{"formula": "hafnium(IV) telluride (HfTe2)", "sg": "P-3m1", "xc": "vdW-DF2", "minimum optical phonon frequency ω_min at the Γ point (imaginary modes negative) [cm^-1]": 35.61}
{"formula": "Hf2Si3Ge5", "sg": "I-4m2", "xc": "PET-MAD-S 1.6 (machine-learned potential)", "minimum optical phonon frequency ω_min at the Γ point (imaginary modes negative) [cm^-1]": -27.14}